{"compound": "1T-HfS2", "space_group": "P-3m1", "method": "DFT (LDA)", "lowest ω_opt(Γ) (< 0 if imaginary) [1/cm]": 155.0}
{"compound": "hexagonal lanthanum oxide", "space_group": "P-3m1", "system": "(0001) biaxial strain, ε_∥ = +3%, ε_⊥ = 0", "method": "revPBE", "lowest ω_opt(Γ) (< 0 if imaginary) [1/cm]": 85.26, "average high-frequency dielectric constant": 4.714, "zero-frequency electronic refractive index (directional average)": 2.171, "birefringence Δn (n_e − n_o)": -0.013, "measured": "unstrained La2O3 (P-3m1): electronic permittivity = 4 (from refractive index squared), refractive index = 2"}
{"compound": "Cs2RbBiF6", "space_group": "Fm-3m", "method": "PET-OMAD-S (machine-learned potential)", "lowest ω_opt(Γ) (< 0 if imaginary) [1/cm]": -85.84}
{"compound": "B1 barium sulfide", "system": "[110] axis strained uniaxially by +2%", "method": "PW91", "lowest ω_opt(Γ) (< 0 if imaginary) [1/cm]": 131.2}
{"compound": "WMoN2", "space_group": "P-6m2", "system": "-2% biaxial strain in the (0001) plane", "method": "PET-MAD-S 1.6 (machine-learned potential)", "lowest ω_opt(Γ) (< 0 if imaginary) [1/cm]": 104.1}
{"compound": "Co6PdNi", "space_group": "Pm", "method": "PET-OMat-S (machine-learned potential)", "lowest ω_opt(Γ) (< 0 if imaginary) [1/cm]": 80.11}
{"compound": "TaS2", "system": "sheet, -1.2% biaxial strain in its plane", "method": "DFT-PBE", "lowest ω_opt(Γ) (< 0 if imaginary) [1/cm]": 223.9}
{"compound": "CsCl-type CuZr", "system": "(111)-plane biaxial strain: +3%", "method": "DFT-r2SCAN", "lowest ω_opt(Γ) (< 0 if imaginary) [1/cm]": 131.7}